Formula  Space group  Case  Functional  Remark  Result
sapphire (aluminum(III) oxide)  -  N_O–C_Al, energetically preferred configuration in each charge state  DD-r2SCAN  not checked against measurements  lowest principal value of the elastic dipole (positive if it expands the crystal) (charge -2, Fermi level at the valence band top) 8.5 eV; middle principal value of the elastic dipole (positive if it expands the crystal) (charge -2, Fermi level at the valence band top) 19.8 eV; highest principal value of the elastic dipole (positive if it expands the crystal) (charge -2, Fermi level at the valence band top) 29.3 eV
B-diniobium pentoxide  C2/c  Si_Nb defect  DFT-HSE06  the host's gap is unsure; not checked against measurements  transition level above valence band (+3/-1) 1.78 eV; transition level below conduction band (+3/-1) 2.39 eV
baddeleyite-type hafnium(IV) oxide  -  Fᵢ–F_O, charge +1, spin 1/2, on the O site with 3 Hf at a mean 2.08 Å, about C1 symmetry, nucleus: Hf with 7 O at 2.04 to 2.24 Å, 4.24 Å from the atom with the most spin  r2SCAN on HSE06 geometries  a lower, rearranged state exists  net spin on the atom (in its Voronoi cell) 0.006 electrons
the aqueous cleavage of the Ge-N bond of Ge(OH)3-NHGeH3 (a cluster model of germanium oxynitride) by HF  -  3 further explicit waters, etchant at 1 mol/L, associative path  ωB97M-V/SMD//B3LYP-D4  this method missed its lab check  electronic energy of the reactant complex relative to the separated reactants -67.5 kJ/mol; electronic energy of the first transition state relative to the separated reactants (Ge-F forms) -56.2 kJ/mol; electronic energy of the intermediate relative to the separated reactants (adduct) -107.2 kJ/mol; electronic energy of the second transition state relative to the separated reactants (Ge-N breaks) -57.2 kJ/mol; electronic energy of the product complex relative to the separated reactants -115.0 kJ/mol
RhAl  Pm-3m  free-standing 2.32 nm thick (110) film, 11 atomic layers  PBEsol on rescaled r2SCAN geometries  this method missed its lab check on elements' work functions  work function 4.98 eV
α-quartz SiO2  P3221  Re on Si's site, charge -1, spin 2, about C2 symmetry, nucleus: Si with 4 O at 1.57 to 1.63 Å, 3.31 Å from the atom with the most spin, mean of 2 alike  PBEsol on HSE06 geometries  the ground state is unsure; the isotropic part lacks core polarization  isotropic ²⁹Si hyperfine coupling a -9.86 MHz; axial ²⁹Si hyperfine coupling b (A∥ = a + 2b) -0.67 MHz
Σ21 (4-21)[11-2] symmetric tilt grain boundary in diamond-cubic Ge  -  -  DFT-r2SCAN  -  radius of the largest interstitial hole, to the nearest nucleus 2.89 Å
(10-14) surface of NiCl₂ with one extra NiCl₂ unit  -  reaction Ni* + 2 Cl* + PMe3(g) → NiCl2(PMe3)(g) at the added Ni atom (originally bonded to 4 Cl), cell area 1.44 nm²  RPBE//r2SCAN+rVV10  not checked against measurements; a structure isn't fully relaxed; another spin state is close in energy; its electronic state is in doubt  overall reaction energy per atom removed -1.15 eV
gaseous Si(SiH3)  -  name: (silyl)silicon  ωB97M-V//ωB97X-D3(BJ)  not checked against measurements  vertical ionization energy 7.61 eV; vertical electron affinity 1.51 eV; adiabatic electron affinity 1.65 eV; anion vertical detachment energy 1.74 eV
(0001) surface of AlN with three quarters of the outermost aluminum atoms bonded to OH and the remainder to H₂O  -  band of the O-H stretch of hydrogen-bonded OH bonded to Al (one mode per cell), simulation cell of 1.0 nm²  rev-vdW-DF2  the slab has an unscreened polarization field  mean length of the stretching bonds 0.981 Å
the reaction SiHOH* → OH* + SiH* on Si-terminated tetragonal MoSi2(112)  -  -  harmonic transition-state theory on RPBE//rev-vdW-DF2  the surface itself rearranges  log10 of the backward rate constant in s⁻¹ (300 °C, per site at unit coverages) 5.7
bare Cu(111) surface  -  one impact of a neutral 25 eV F atom, 0° off normal, aimed 0.1 Å from the uppermost Cu, initial line of flight 0.10 Å from top Cu and 1.36 Å from Cu at depth 2.1 Å, T_sub = 0 K, at the time step with the largest force on the projectile  r2SCAN molecular dynamics  the pseudopotentials make the closest collision's repulsion too low; one trajectory, not a mean  force on the projectile 118.2 eV/Å; distance from the projectile to the nearest Cu atom 1.08 Å; depth of the projectile (below the host's highest atom, negative above it) -1.01 Å; kinetic energy of the projectile 0.62 eV
YGe₃  Cmcm  r2SCAN cell and atomic positions, with b > a > c  HSE06 + Boltzmann transport with a constant mean free path  the same calculation in r2SCAN missed its lab check; so anisotropic that a polycrystal's value can lie far from the mean  ordinary weak-field Hall coefficient at 295 K (negative if electron-like) (field along a) -2.73 ×10⁻¹⁰ m³/C; ordinary weak-field Hall coefficient at 295 K (negative if electron-like) (field along b) 3.06 ×10⁻¹⁰ m³/C; ordinary weak-field Hall coefficient at 295 K (negative if electron-like) (field along c) 0.730 ×10⁻¹⁰ m³/C; ordinary weak-field Hall coefficient at 295 K (negative if electron-like) (averaged over directions) 0.352 ×10⁻¹⁰ m³/C
amorphous HfO2 between Ti3AlC(001) electrodes  -  O atom (bonded to 1 Al at 1.82 Å, 2 Ti at 1.99 to 2.23 Å and 1 Hf at 2.08 Å; 1.0 Å outside the electrode's outer plane) in a stack  LAK ΔSCF on r2SCAN geometries  atoms' shifts narrowly missed their lab check; one small model of the interface; the stack's own moments are left out; the shift's zero is unsure by a few tenths of an eV  core-level O 1s binding-energy shift (relative to the mean line 3 to 5.5 Å from the metal in the amorphous HfO2) -0.41 eV
the gas-phase ion-pair formation e⁻ + SiH3(vinyl) → SiH2(vinyl)⁺ + H⁻ + e⁻  -  -  B2GP-PLYP-D3(BJ)//ωB97X-D3(BJ)  not checked against measurements  thermochemical threshold energy at 0 K 10.30 eV
gas-phase dissociation FeCpH(CO)⁻ → FeH(CO)⁻ + Cp  -  -  ωB97M-V//ωB97X-D3(BJ)  not checked against measurements; spin-contaminated  dissociation energy at 0 K 3.27 eV
gas-phase reaction Al(Me-amd)(CH3)2 → Al(CH3)3 + CH3NCNCH3  -  Me-amd: N,N'-dimethylacetamidinate  r2SCAN-D4//PBE0-D3(BJ)  not checked against measurements  reaction enthalpy at 298 K 263.0 kJ/mol
β-trisilicon tetranitride  -  v_N–P_Si, charge -3, spin 1/2, on the N site with 3 Si at a mean 1.74 Å, about Cs symmetry, nucleus: N with 3 Si at 1.72 to 1.77 Å, 3.08 Å from the atom with the most spin, mean of 2 alike  DFT-HSE06  its atoms moved far from the named sites  principal ¹⁴N hyperfine value (smallest in size) 13.2 MHz; principal ¹⁴N hyperfine value (middle in size) 13.4 MHz; principal ¹⁴N hyperfine value (largest in size) 18.5 MHz; core-polarization part of the isotropic ¹⁴N hyperfine coupling -1.38 MHz
defect complex V_O + 2 H near the heterointerface of an amorphous Al₂O₃ film on amorphous InGaZnO₄  -  in the amorphous InGaZnO₄, 1.5 Å away from interface 1  DFT-HSE06  one site in one model; a nearby site is lower; a lower state of another sort isn't counted; a lower structure may be missing; the passivant doesn't stay bonded at the defect; includes a wider rearrangement of the stack; not checked against measurements  passivation reaction energy (negative if exothermic) exchanging atoms with H2 molecules (Fermi level at mid-gap of amorphous InGaZnO4) -3.65 eV
AlTiN₂  I4₁/amd  O at a vacancy trap on the Al sublattice, O coordinated by 2 Al, 3 Ti and 1 N, host N displaced from its lattice sites  RPBE on rescaled r2SCAN geometries  not checked against measurements; a site further from the vacancy may bind it more; the lone vacancy reconstructs, with one Ti atom moved from its own site to a site of Al  binding energy of interstitial O to the vacancy (positive if they attract, without zero-point energy) -0.23 eV; binding energy of interstitial O to the vacancy (positive if they attract, with zero-point energy from r2SCAN) -0.23 eV
a-In–Ga–Zn–O with cation ratio In:Ga:Zn = 5:1:6  -  Zn atom (bonded to 4 O; 3.36 Å from the defect) at an O vacancy (charge +2; the missing O was bonded to 2 In and 2 Zn; nearest metals Zn at 2.0 Å, Zn at 2.4 Å, In at 2.4 Å, In at 2.7 Å and Zn at 3.0 Å)  DFT-r2SCAN  such values missed their lab check; a learned potential made the glass  quadrupole coupling C_Q of ⁶⁷Zn 21.8 MHz; field-gradient asymmetry η 0.63
Ni vacancy (V_Ni) in amorphous Zr₆₁Ni₃₉  -  unweighted average over sites  RPBE on r2SCAN geometries  not checked against measurements; a learned potential made the glass; only 2 sites gave a value; sites were chosen for an easy hop of the host's atom  formation energy (against bulk Ni) 1.52 eV
interstitial H near the interface of Si₃N₄ on the polar faces of Al₀.₂₅Ga₀.₇₅N  -  inside the a-Si₃N₄ film, 5.4 Å from its boundary with nitrogen-face Al₀.₂₅Ga₀.₇₅N(000-1) (interface no. 2), bonding partners 1 N at net charge +1, 1 Si at net charge -1  TASK  one site in one model; a metastable level in HSE06; includes a wider rearrangement of the stack; not converged with the cell's size; the same calculation in HSE06 missed its lab check  transition level above valence band of Al0.25Ga0.75N (0/-1) 1.74 eV
pristine Ir(111)  -  Cl atom (bonded to 3 Ir of the surface) of reacted GaCl3 (split into Cl2Ga (on Ir) and Cl (on Ir)), adsorbate coverage of 0.98 per nm²  PBEsol ΔSCF on r2SCAN+rVV10 geometries  its lab check passed, but had no case like this; other products may be lower  core-level Cl 2p3/2 binding energy (from the Fermi level, calibrated to one measured line) 198.89 eV